At the r²SCAN+rVV10 level, a surface Cu atom (bonded to 8 Cu, and to Si of the adsorbate; level with the adsorbate-free surface's top heavy atom) beside reacted SiHCl3 (split into Cl2HSi (on Cu) and Cl (on Cu)) on pristine Cu(100) (coverage 0.99 × 10¹⁴ cm⁻²) (remark: other products may be lower) shows a shortest bond length Cu-Cu of 2.43 Å, a longest bond length Cu-Cu of 2.59 Å and a bond length Cu-Si (to the adsorbate) of 2.38 Å.